Crystal & Symmetry & System & Functional & Remark & Result \\
\hline
OsAl & Pm$\bar{3}$m, cubic & isolated [111] wire in vacuum, 0.57 nm in diameter,, longitudinal transport at 300 K, one 10-atom Al$_5$Os$_5$ unit per period & DFT (r2SCAN) & not checked against measurements; partly reconstructed from the ideal cut; magnetic here, unlike the bulk, perhaps spuriously; functionals differ widely on its moments & ballistic quantum conductance at ΔE$_F$ = -0.2 eV 2.79 G₀; ballistic quantum conductance at ΔE$_F$ = -0.1 eV 2.25 G₀; ballistic quantum conductance at ΔE$_F$ = +0.1 eV 2.14 G₀; ballistic quantum conductance at ΔE$_F$ = +0.2 eV 2.32 G₀ \\
Al3Ir & P63/mmc & free-standing 0.56 nm diameter [10-10] nanowire, 12 atoms per repeat, as Al9Ir3, 300 K, current along the wire & RPBE on rescaled r2SCAN geometries & not checked against measurements; partly reconstructed from the ideal cut & ballistic quantum conductance at ΔE$_F$ = -0.2 eV 0.997 G₀; ballistic quantum conductance at ΔE$_F$ = -0.1 eV 0.887 G₀; ballistic quantum conductance at ΔE$_F$ = +0.1 eV 0.789 G₀; ballistic quantum conductance at ΔE$_F$ = +0.2 eV 0.645 G₀ \\
OsSi & Pm-3m & free-standing 0.48 nm diameter [110] nanowire, 6 atoms per repeat, as Os3Si3, 300 K, current along the wire & RPBE on rescaled r2SCAN geometries & not checked against measurements; partly reconstructed from the ideal cut & ballistic quantum conductance at ΔE$_F$ = -0.2 eV 1.19 G₀; ballistic quantum conductance at ΔE$_F$ = -0.1 eV 2.10 G₀; ballistic quantum conductance at ΔE$_F$ = +0.1 eV 1.47 G₀; ballistic quantum conductance at ΔE$_F$ = +0.2 eV 2.87 G₀ \\
Al3Zr & I4/mmm & free-standing 1.36 nm diameter [110] nanowire, D023 structure, 48 atoms per repeat, as Al36Zr12, 300 K, current along the wire & DFT (r2SCAN) & not checked against measurements; magnetic here, unlike the bulk, perhaps spuriously; functionals differ widely on its moments; its moments gain little, and may vanish with more k-points & Sharvin conductance 5.63 G₀; Sharvin conductance per unit cross section G$_{Sh}$/A 0.299 ×10¹⁵ S/m²; Sharvin conductance per unit area relative to the bulk value 0.696; conductivity relative to bulk at the same constant relaxation time 0.283; relative contribution of the majority spin channel to the total ballistic conductance 60 % \\
Al3Ti & I4/mmm & free-standing 1.06 nm diameter [001] nanowire, D022 structure, 48 atoms per repeat, as Al36Ti12, 300 K, current along the wire & PBEsol on rescaled r2SCAN geometries & not checked against measurements; partly reconstructed from the ideal cut; functionals differ widely on its moments & Sharvin conductance 3.94 G₀; Sharvin conductance per unit cross section G$_{Sh}$/A 0.349 ×10¹⁵ S/m²; Sharvin conductance per unit area relative to the bulk value 0.697; conductivity relative to bulk at the same constant relaxation time 0.466; relative contribution of the majority spin channel to the total ballistic conductance 46 % \\
TaSi$_2$ & P6$_2$22, hexagonal & isolated [0001] wire in vacuum, 0.47 nm in diameter,, longitudinal transport at 300 K, one 8-atom Ta$_3$Si$_5$ unit per period & DFT (r2SCAN) & not checked against measurements; very sensitive to the Fermi level; another spin state competes & ballistic quantum conductance at ΔE$_F$ = -0.2 eV 2.52 G₀; ballistic quantum conductance at ΔE$_F$ = -0.1 eV 2.85 G₀; ballistic quantum conductance at ΔE$_F$ = +0.1 eV 1.05 G₀; ballistic quantum conductance at ΔE$_F$ = +0.2 eV 0.998 G₀ \\
PtAl$_2$ & Fm$\bar{3}$m, cubic & isolated [100] wire in vacuum, 1.15 nm in diameter,, longitudinal transport at 300 K, one 36-atom Al$_{24}$Pt$_{12}$ unit per period & PBEsol + non-self-consistent spin-orbit coupling on rescaled r2SCAN geometries & not checked against measurements; partly reconstructed from the ideal cut & Sharvin conductance 5.58 G₀; Sharvin conductance per unit cross section G$_{Sh}$/A 0.415 ×10¹⁵ S/m²; Sharvin conductance per unit area relative to the bulk value 0.477; conductivity relative to bulk at the same constant relaxation time 0.217 \\
TiSi & Pnma, orthorhombic & isolated [001] wire in vacuum, 1.06 nm in diameter,, longitudinal transport at 300 K, one 30-atom Ti$_{15}$Si$_{15}$ unit per period & PBEsol on rescaled r2SCAN geometries & not checked against measurements & Sharvin conductance 3.49 G₀; Sharvin conductance per unit cross section G$_{Sh}$/A 0.308 ×10¹⁵ S/m²; Sharvin conductance per unit area relative to the bulk value 1.26; conductivity relative to bulk at the same constant relaxation time 0.406; relative contribution of the majority spin channel to the total ballistic conductance 42 % \\
PtAl & P2$_1$3, cubic & isolated [100] wire in vacuum, 2.1 nm in diameter,, longitudinal transport at 300 K, one 116-atom Al$_{58}$Pt$_{58}$ unit per period & DFT (r2SCAN) & not checked against measurements; the k-mesh may miscount a channel & ballistic quantum conductance at ΔE$_F$ = -0.2 eV 8.06 G₀; ballistic quantum conductance at ΔE$_F$ = -0.1 eV 7.81 G₀; ballistic quantum conductance at ΔE$_F$ = +0.1 eV 5.25 G₀; ballistic quantum conductance at ΔE$_F$ = +0.2 eV 5.73 G₀ \\
TaN & Fm$\bar{3}$m, cubic & isolated [100] wire in vacuum, 0.99 nm in diameter,, longitudinal transport at 300 K, one 32-atom Ta$_{16}$N$_{16}$ unit per period & PBEsol on rescaled r2SCAN geometries & not checked against measurements; functionals differ widely on its moments & ballistic quantum conductance at ΔE$_F$ = -0.2 eV 8.99 G₀; ballistic quantum conductance at ΔE$_F$ = -0.1 eV 8.54 G₀; ballistic quantum conductance at ΔE$_F$ = +0.1 eV 8.28 G₀; ballistic quantum conductance at ΔE$_F$ = +0.2 eV 7.37 G₀ \\
Mo$_3$Al & Pm$\bar{3}$n, cubic & isolated [110] wire in vacuum, 0.64 nm in diameter,, longitudinal transport at 300 K, one 15-atom Al$_4$Mo$_{11}$ unit per period & PBEsol on rescaled r2SCAN geometries & not checked against measurements & ballistic quantum conductance at ΔE$_F$ = -0.2 eV 1.74 G₀; ballistic quantum conductance at ΔE$_F$ = -0.1 eV 1.25 G₀; ballistic quantum conductance at ΔE$_F$ = +0.1 eV 2.51 G₀; ballistic quantum conductance at ΔE$_F$ = +0.2 eV 3.04 G₀ \\
Os$_2$Al$_3$ & I4/mmm, tetragonal & isolated [110] wire in vacuum, 0.77 nm in diameter,, longitudinal transport at 300 K, one 15-atom Al$_9$Os$_6$ unit per period & RPBE on rescaled r2SCAN geometries & not checked against measurements & ballistic quantum conductance at ΔE$_F$ = -0.2 eV 5.75 G₀; ballistic quantum conductance at ΔE$_F$ = -0.1 eV 5.92 G₀; ballistic quantum conductance at ΔE$_F$ = +0.1 eV 4.65 G₀; ballistic quantum conductance at ΔE$_F$ = +0.2 eV 2.89 G₀ \\
ScAl & Pm-3m & free-standing 1.26 nm diameter [111] nanowire, 38 atoms per repeat, as Al19Sc19, 300 K, current along the wire & DFT (r2SCAN) & not checked against measurements; partly reconstructed from the ideal cut; magnetic here, unlike the bulk, perhaps spuriously; functionals differ widely on its moments & ballistic quantum conductance at ΔE$_F$ = -0.2 eV 3.71 G₀; ballistic quantum conductance at ΔE$_F$ = -0.1 eV 4.30 G₀; ballistic quantum conductance at ΔE$_F$ = +0.1 eV 2.07 G₀; ballistic quantum conductance at ΔE$_F$ = +0.2 eV 3.39 G₀ \\
Ni$_2$Al$_3$ & P$\bar{3}$m1, trigonal & isolated [10$\bar{1}$0] wire in vacuum, 0.74 nm in diameter,, longitudinal transport at 300 K, one 22-atom Al$_{14}$Ni$_8$ unit per period & DFT (r2SCAN) & not checked against measurements; partly reconstructed from the ideal cut; a lower structure may have been missed & ballistic quantum conductance at ΔE$_F$ = -0.2 eV 3.35 G₀; ballistic quantum conductance at ΔE$_F$ = -0.1 eV 1.94 G₀; ballistic quantum conductance at ΔE$_F$ = +0.1 eV 2.11 G₀; ballistic quantum conductance at ΔE$_F$ = +0.2 eV 2.98 G₀ \\
W$_2$N & I4$_1$/amd, tetragonal & isolated [100] wire in vacuum, 0.46 nm in diameter,, longitudinal transport at 300 K, one 6-atom W$_4$N$_2$ unit per period & PBEsol + non-self-consistent spin-orbit coupling on rescaled r2SCAN geometries & not checked against measurements; run without spin, though it may be magnetic & ballistic quantum conductance at ΔE$_F$ = -0.2 eV 2.76 G₀; ballistic quantum conductance at ΔE$_F$ = -0.1 eV 2.10 G₀; ballistic quantum conductance at ΔE$_F$ = +0.1 eV 2.09 G₀; ballistic quantum conductance at ΔE$_F$ = +0.2 eV 2.42 G₀ \\
Pt2Si & I4/mmm & free-standing 0.63 nm diameter [001] nanowire, 12 atoms per repeat, as Pt8Si4, 300 K, current along the wire & PBEsol + non-self-consistent spin-orbit coupling on rescaled r2SCAN geometries & not checked against measurements & Sharvin conductance 2.27 G₀; Sharvin conductance per unit cross section G$_{Sh}$/A 0.570 ×10¹⁵ S/m²; Sharvin conductance per unit area relative to the bulk value 0.613; conductivity relative to bulk at the same constant relaxation time 0.194 \\
Pd$_2$Al$_3$ & P$\bar{3}$m1, trigonal & isolated [10$\bar{1}$0] wire in vacuum, 0.74 nm in diameter,, longitudinal transport at 300 K, one 20-atom Al$_{12}$Pd$_8$ unit per period & DFT (r2SCAN) & not checked against measurements; partly reconstructed from the ideal cut; a lower structure may have been missed & Sharvin conductance 2.43 G₀; Sharvin conductance per unit cross section G$_{Sh}$/A 0.433 ×10¹⁵ S/m²; Sharvin conductance per unit area relative to the bulk value 0.791; conductivity relative to bulk at the same constant relaxation time 0.402 \\
Ni & Fm$\bar{3}$m, cubic & isolated [111] wire in vacuum, 0.56 nm in diameter,, 14 atoms per unit cell, T = 300 K, transport along the wire axis & RPBE on rescaled PBEsol geometries & not checked against measurements; a lower magnetic state may have been missed & ballistic quantum conductance at ΔE$_F$ = -0.2 eV 3.46 G₀; ballistic quantum conductance at ΔE$_F$ = -0.1 eV 3.09 G₀; ballistic quantum conductance at ΔE$_F$ = +0.1 eV 2.11 G₀; ballistic quantum conductance at ΔE$_F$ = +0.2 eV 2.58 G₀ \\